DFT results

Calculations on a Fe atom occupying a Mn lattice site (Fe_{Mn}) in a sheet of MnS2 (14.3% Fe doping) with HSEsol (remark: doubtful: the k-mesh, or the interpolation on it, may be too coarse) yield a workfunction of 6.6 eV.